Within SevenNet-l3i5 (machine-learned potential), CsK<sub>2</sub>Br<sub>3</sub> [P-3m1] is found to have a bulk modulus of 12 GPa.